DFT results

crystal, symmetry, system, theory, density of states within about 0.4 eV of the Fermi level [states/eV per atom]
hexagonal Zr2NiAsP, No. 194, "neutral Ni-on-Zr antisite (Ni_Zr), 30-site supercell", r²SCAN, 0.368